First-principles data

Q: What does r2SCAN meta-GGA give for Sr2Pd3InGe4 in P-4m2?
A: The interband ε2 (0.5 eV) is 77, the interband ε2 (0.75 eV) is 41, the interband ε2 (1 eV) is 23, the interband ε2 (1.25 eV) is 21, the interband ε2 (1.5 eV) is 16 and the interband ε2 (2 eV) is 12.

Task: estimate the r2SCAN meta-GGA result for orthorhombic YPt3O6 in #65.
Answer: magnetisation 0.028 T and spin polarisation at Fermi level -25 %

Q: What does r2SCAN meta-GGA give for tetragonal MgTiCu4Zn2 in #123?
A: The nearest neighbours (Cu–Zn) is 2.56 Å, the nearest neighbours (Ti–Cu) is 2.56 Å and the nearest neighbours (Mg–Cu) is 2.62 Å.

Q: What does r²SCAN+rVV10 give for cubic MgGaBi in #216?
A: The energy above hull is 155 meV/atom, the cohesive energy is 2.48 eV/atom, the density is 6.37 g/cm³ and the formation energy with spin-orbit coupling is 0.000 eV/atom.

Q: What does HSE06 hybrid DFT give for PbFe3(CO3)4 in C2?
A: The sizes of the largest moments within atomic spheres (Fe) is 3.50 μB.

Task: estimate the r2SCAN meta-GGA result for Sr2OsO5(OH) in P1.
Answer: net magnetic moment 0.0 μB per atom

Task: estimate the r²SCAN+rVV10 result for orthorhombic Ag2MnGeTe4 in #31.
Answer: mean electron effective mass 0.58 electron masses

Q: What does r2SCAN meta-GGA give for monoclinic CeZrTaN3 in #11?
A: The volume is 13 Å³ per atom.

Q: What does r2SCAN meta-GGA give for hexagonal Ca3MnGa3Ge2 in #189?
A: The field gradient Vzz (Ge) is -15.3 ×10²¹ V/m², the field gradient's asymmetry (Ge) is 0.05, the quadrupole coupling size (Ge) is 72.6 MHz and the highest NQR line (Ge) is 12.1 MHz.

Task: estimate the r²SCAN+rVV10 shifted to the HSE06 gap result for orthorhombic K2BaCeS4 in #74.
Answer: calculated onset above band gap 0.20 eV, onset of direct absorption at 10 per μm 2.56 eV, direct absorption at 589 nm 0.066 per μm and efficiency of an ideal solar cell 0.5 μm thick by direct absorption 17.1 %

Task: estimate the r2SCAN meta-GGA result for orthorhombic Mg5In4Sn2 in #55.
Answer: states at the Fermi level 0.38 per eV per atom

Task: estimate the r2SCAN meta-GGA result for PdPtAuZn in P4mm.
Answer: states at the Fermi level 0.30 per eV per atom

Q: What does r2SCAN meta-GGA give for hexagonal VIr3 in #194?
A: The bulk modulus is 350 GPa.

Task: estimate the r2SCAN meta-GGA result for tetragonal CrNi5Pd2 in #139.
Answer: site moments (Cr) 2.42 μB and site moments (Pd) 0.16 μB

Task: estimate the r2SCAN meta-GGA result for Sc6NiP2 in P-62m.
Answer: magnetisation 0.32 T and spin polarisation at Fermi level 56 %

Q: What does r2SCAN meta-GGA give for tetragonal Th2Ni4ZnSi3 in #115?
A: The permittivity at 633 nm (ε1) is 1.9 and the permittivity at 633 nm (ε2) is 19.